First-principles data

clean TiN(100) surface, reaction Mo(CO)6 → Mo(CO)5* + CO* at a full inhibitor layer of pivalic acid (bound by tBuCOOH → C5H9O2* + ½ H2; 3.9 per nm²), 1.78 nm² cell, gas at 10 Pa by transition-state theory on r2SCAN+rVV10 (remark: not checked against measurements; from a constrained structure, not a true saddle; its electronic state is in doubt; the reference layer relaxed to a lower form; with estimated vibrations) -> lg(A/s⁻¹) for the forward reaction of the adsorbed reactant, T = 250 °C 10.6, log10 of the rate constant from the adsorbed state in s⁻¹ at 250 °C -44.9
SiC (4H polytype, (0001) surface, one OH bound to each top Si), reaction O-H* + Hf(MeCp)2Me(OMe) → O-Hf(MeCp)2Me* + MeOH (Hf(MeCp)2Me(OMe) = methoxo(methyl)bis(methylcyclopentadienyl)hafnium), 0.98 nm² cell, gas at 10 Pa by transition-state theory on r2SCAN+rVV10 (remark: this method missed its lab check on sticking probabilities; on the hexagonally stacked one of this polytype's two terraces; with estimated vibrations) -> lg(A/s⁻¹) for the forward reaction of the adsorbed reactant, T = 250 °C 10.4, log10 of the rate constant from the adsorbed state in s⁻¹ at 250 °C -5.6
clean W(110), reaction Mo(NtBu)2(NMe2)2 → Mo(NtBu)2(NMe2)* + NMe2* (Mo(NtBu)2(NMe2)2 = bis(tert-butylimido)bis(dimethylamido)molybdenum) at a full inhibitor layer of aniline (bound by aniline → C6H6N* + ½ H2; 2.7 per nm²), 1.48 nm² cell, gas at 10 Pa by transition-state theory on r2SCAN+rVV10 (remark: not checked against measurements; with estimated vibrations) -> lg(A/s⁻¹) for the forward reaction of the adsorbed reactant, T = 250 °C 9.3, log10 of the rate constant from the adsorbed state in s⁻¹ at 250 °C -14.3
amorphous MoO3 with 4.1 OH per nm² (a model of molybdenum's native oxide), reaction Hf(NMe2)4 → Hf(NMe2)3* + NMe2* (Hf(NMe2)4 = tetrakis(dimethylamido)hafnium) at a full inhibitor layer of pyridine (bound by pyridine → C5H4N* + H*; 2.0 per nm²), 1.46 nm² cell, gas at 10 Pa by transition-state theory on r2SCAN+rVV10 (remark: not checked against measurements; a surface atom is drawn up, over an unknown barrier; from a constrained structure, not a true saddle; its electronic state is in doubt; one patch of a glass that a learned potential made; with estimated vibrations) -> lg(A/s⁻¹) for the forward reaction of the adsorbed reactant, T = 250 °C 10.6, log10 of the rate constant from the adsorbed state in s⁻¹ at 250 °C 9.3
clean Ru(101̄0), reaction [C5H14NSi]* + HfCl4 → Cl* + [C5H14NSi]HfCl3* at a full inhibitor layer of (dimethylamino)trimethylsilane (bound by SiMe3(NMe2) → SiC5H14N* + ½ H2; 2.2 per nm²), 0.92 nm² cell, gas at 10 Pa by transition-state theory on r2SCAN+rVV10 (remark: not checked against measurements; from a constrained structure, not a true saddle; its electronic state is in doubt; r2SCAN+rVV10's magnetism here may be an artefact; with estimated vibrations) -> lg(A/s⁻¹) for the forward reaction of the adsorbed reactant, T = 250 °C 13.1, log10 of the rate constant from the adsorbed state in s⁻¹ at 250 °C 8.0
amorphous HfO₂ film surface with an areal OH density of 6.7/nm², reaction O-[C3H9Si]* + ZrCp(NMe2)3 → O-Zr(C5H5)(NMe2)2* + [C3H9Si]NMe2 (ZrCp(NMe2)3 = (cyclopentadienyl)tris(dimethylamido)zirconium) at a full inhibitor layer of (dimethylamino)trimethylsilane (bound by SiMe3(NMe2) + H* → SiC3H9* + C2H7N; 2.5 per nm²), 1.19 nm² cell, gas at 10 Pa by transition-state theory on r2SCAN+rVV10 (remark: not checked against measurements; a higher saddle may lie on the way; from a constrained structure, not a true saddle; one patch of a glass that a learned potential made; with estimated vibrations) -> lg(A/s⁻¹) for the forward reaction of the adsorbed reactant, T = 250 °C 9.7, log10 of the rate constant from the adsorbed state in s⁻¹ at 250 °C -17.9
wurtzite CoO(0001) with 5.7 bridging OH per nm² (a model of cobalt's native oxide), reaction [C2H5O]* + Ru(tmm)(CO)3 → [C2H5O]Ru(tmm)(CO)2* + CO (Ru(tmm)(CO)3 = tricarbonyl(trimethylenemethane)ruthenium) at a full inhibitor layer of ethanol (bound by EtOH + OH* → C2H5O* + H2O; 5.7 per nm²), less one molecule per cell,, 1.40 nm² cell, gas at 10 Pa by transition-state theory on r2SCAN+rVV10 (remark: not checked against measurements; from a constrained structure, not a true saddle; other bonds change too; with estimated vibrations) -> lg(A/s⁻¹) for the forward reaction of the adsorbed reactant, T = 250 °C 13.0, log10 of the rate constant from the adsorbed state in s⁻¹ at 250 °C -16.0
Si0.5Ge0.5(100)-(2×1), with one H on each dimer atom, reaction Ge-H* + Si3H8 → Ge-SiH3* + SiH3(SiH3), 1.22 nm² cell, gas at 10 Pa by transition-state theory on r2SCAN+rVV10 (remark: this method missed its lab check on sticking probabilities; one random arrangement of the alloy; with estimated vibrations) -> lg(A/s⁻¹) for the forward reaction of the adsorbed reactant, T = 250 °C 12.0, log10 of the rate constant from the adsorbed state in s⁻¹ at 250 °C -8.0
clean Cu(111), reaction [C2H3O2]* + MoO2Cl2 → Cl* + [C2H3O2]MoO2Cl* at a full inhibitor layer of acetic acid (bound by AcOH → C2H3O2* + ½ H2; 6.7 per nm²), 1.48 nm² cell, gas at 10 Pa by transition-state theory on r2SCAN+rVV10 (remark: not checked against measurements; from a constrained structure, not a true saddle; the top may be a constrained point on the way into the layer; with estimated vibrations) -> lg(A/s⁻¹) for the forward reaction of the adsorbed reactant, T = 400 °C 12.6
methylated amorphous SiO₂ with 2.8 × 10¹⁴ Si-CH₃/cm² and 1.4 × 10¹⁴ OH/cm² (SiOCH model), reaction O-[C3H9Si]* + TiI4 → O-TiI3* + [C3H9Si]I at a full inhibitor layer of (dimethylamino)trimethylsilane (bound by SiMe3(NMe2) + H* → SiC3H9* + C2H7N; 0.7 per nm²), 1.45 nm² cell, gas at 10 Pa by transition-state theory on r2SCAN+rVV10 (remark: not checked against measurements; one patch of a glass that a learned potential made; the slab may have a lower form; with estimated vibrations) -> lg(A/s⁻¹) for the forward reaction of the adsorbed reactant, T = 400 °C 13.3, log10 of the rate constant from the adsorbed state in s⁻¹ at 400 °C -2.5
clean Rh(111), reaction Ru(EtCp)2 → Ru(EtCp)* + EtCp* (Ru(EtCp)2 = bis(ethylcyclopentadienyl)ruthenium) at a full inhibitor layer of aniline (bound by aniline → C6H6N* + ½ H2; 3.0 per nm²), 0.99 nm² cell, gas at 10 Pa by transition-state theory on r2SCAN+rVV10 (remark: not checked against measurements; an unconfirmed saddle; crowded by its periodic images; r2SCAN+rVV10's magnetism here may be an artefact; the inhibitors move aside, over an unknown barrier; with estimated vibrations) -> lg(A/s⁻¹) for the forward reaction of the adsorbed reactant, T = 250 °C 13.0, log10 of the rate constant from the adsorbed state in s⁻¹ at 250 °C -24.7
amorphous Al₂O₃ film surface with an areal OH density of 7.2/nm², reaction O-[C3H9Si]* + InCp → O-In* + [C3H9Si]C5H5 (InCp = (cyclopentadienyl)indium) at a full inhibitor layer of (dimethylamino)trimethylsilane (bound by SiMe3(NMe2) + H* → SiC3H9* + C2H7N; 2.7 per nm²), less one molecule per cell,, 1.11 nm² cell, gas at 10 Pa by transition-state theory on r2SCAN+rVV10 (remark: not checked against measurements; one patch of a glass that a learned potential made; the slab has a lower form; with estimated vibrations) -> lg(A/s⁻¹) for the forward reaction of the adsorbed reactant, T = 250 °C 12.4, log10 of the rate constant from the adsorbed state in s⁻¹ at 250 °C -11.0
clean Pt(111), reaction MoCl5 → MoCl4* + Cl* at a full inhibitor layer of butanethiol (bound by BuSH → C4H9S* + ½ H2; 5.4 per nm²), 1.67 nm² cell, gas at 10 Pa by transition-state theory on r2SCAN+rVV10 (remark: not checked against measurements; an unconfirmed saddle; each molecule is taken to wait as the bound ion; includes a rearrangement of the surface; the adsorbed precursor is ionized, so this holds only at about one per cell; the inhibitors move aside, over an unknown barrier; with estimated vibrations) -> lg(A/s⁻¹) for the forward reaction of the adsorbed reactant, T = 400 °C 11.9, log10 of the rate constant from the adsorbed state in s⁻¹ at 400 °C -3.3
Ge(100)-(2×1):H with one H per dimer atom, reaction MoO2Cl2 → MoO2Cl2* (in which the surface's Ge-Ge bond parts), 1.28 nm² cell, gas at 10 Pa by transition-state theory on r2SCAN+rVV10 (remark: this method missed its lab check on sticking probabilities; with estimated vibrations) -> lg(A/s⁻¹) for the forward reaction of the adsorbed reactant, T = 250 °C 12.2, log10 of the rate constant from the adsorbed state in s⁻¹ at 250 °C -1.2
model ruthenium native oxide, disordered RuO₂ on Ru(0001), OH density 3.8 per nm², reaction [C2H3O2]* + Ru(EtCp)2 → EtCp* + [C2H3O2]Ru(EtCp)* (Ru(EtCp)2 = bis(ethylcyclopentadienyl)ruthenium) at a full inhibitor layer of acetic acid (bound by AcOH + OH* → C2H3O2* + H2O; 3.8 per nm²), less one molecule per cell,, 1.57 nm² cell, gas at 10 Pa by transition-state theory on r2SCAN+rVV10 (remark: not checked against measurements; from a constrained structure, not a true saddle; one patch of a glass that a learned potential made; the reference layer relaxed to a lower form; with estimated vibrations) -> lg(A/s⁻¹) for the forward reaction of the adsorbed reactant, T = 250 °C 13.5, log10 of the rate constant from the adsorbed state in s⁻¹ at 250 °C -8.3
a-WO₃ with 4.1 OH/nm² (W native oxide model), reaction O-[C5H13O2Si]* + MoO2Cl2 → O-MoO2Cl* + [C5H13O2Si]Cl at a full inhibitor layer of trimethoxy(propyl)silane (bound by Si(nPr)(OMe)3 + H* → SiC5H13O2* + CH4O; 2.0 per nm²), 1.46 nm² cell, gas at 10 Pa by transition-state theory on r2SCAN+rVV10 (remark: not checked against measurements; an unconfirmed saddle; one patch of a glass that a learned potential made; with estimated vibrations) -> lg(A/s⁻¹) for the forward reaction of the adsorbed reactant, T = 400 °C 13.2, log10 of the rate constant from the adsorbed state in s⁻¹ at 400 °C 0.2
clean Co(0001), reaction [C2H5O]* + HfCl4 → Cl* + [C2H5O]HfCl3 at a full inhibitor layer of ethanol (bound by EtOH → C2H5O* + ½ H2; 5.4 per nm²), 1.47 nm² cell, gas at 10 Pa by transition-state theory on r2SCAN+rVV10 (remark: not checked against measurements; a lower path may exist; from a constrained structure, not a true saddle; the top may be a constrained point on the way into the layer; with estimated vibrations) -> lg(A/s⁻¹) for the forward reaction of the adsorbed reactant, T = 250 °C 12.1, log10 of the rate constant from the adsorbed state in s⁻¹ at 250 °C 4.1, log10 of the reaction probability at 250 °C -9.8
clean Mo(110), reaction Mo(CO)6 → Mo(CO)6* (between the inhibitors) at a full inhibitor layer of trimethylamine (bound by NMe3 → C3H8N* + ½ H2; 3.3 per nm²), 1.54 nm² cell, gas at 10 Pa by transition-state theory on r2SCAN+rVV10 (remark: not checked against measurements; from a constrained structure, not a true saddle; the top may be a constrained point on the way into the layer; the top may be too high; with estimated vibrations) -> lg(A/s⁻¹) for the forward reaction of the adsorbed reactant, T = 250 °C 9.4, log10 of the rate constant from the adsorbed state in s⁻¹ at 250 °C 11.5
amorphous InGaZnO4 with 6.9 OH per nm², reaction O-H* + Hf(MeCp)2Me(OMe) → O-Hf(MeCp)2(OMe)* + CH4 (Hf(MeCp)2Me(OMe) = methoxo(methyl)bis(methylcyclopentadienyl)hafnium), 1.16 nm² cell, gas at 10 Pa by transition-state theory on r2SCAN+rVV10 (remark: this method missed its lab check on sticking probabilities; one patch of a glass that a learned potential made; the slab has a lower form) -> lg(A/s⁻¹) for the forward reaction of the adsorbed reactant, T = 250 °C 12.7, log10 of the rate constant from the adsorbed state in s⁻¹ at 250 °C 8.0
bare cubic TaN(100), distorted, reaction butanal → C4H7O* + H* (by C-H scission, with the H going to the surface's N), 1.54 nm² cell, gas at 10 Pa by transition-state theory on r2SCAN+rVV10 (remark: this method missed its lab check on sticking probabilities; a bond of the adsorbed molecule is much longer than in the gas; its electronic state is in doubt; the ideal slab's distortion is peculiar to this cell) -> lg(A/s⁻¹) for the forward reaction of the adsorbed reactant, T = 250 °C 12.3, log10 of the rate constant from the adsorbed state in s⁻¹ at 250 °C 2.0
silicon (100)-(2×1) surface in which every dimer carries one NH₂ group and one hydrogen atom (NH₂ always on the same side of the row), reaction MoCl5 → MoCl5* (in which the surface's Si-Si bond parts), 1.18 nm² cell, gas at 10 Pa by transition-state theory on r2SCAN+rVV10 (remark: this method missed its lab check on sticking probabilities; includes a rearrangement of the surface; the adsorbed molecule has a nearly broken bond; with estimated vibrations) -> lg(A/s⁻¹) for the forward reaction of the adsorbed reactant, T = 250 °C 11.9, log10 of the rate constant from the adsorbed state in s⁻¹ at 250 °C -3.5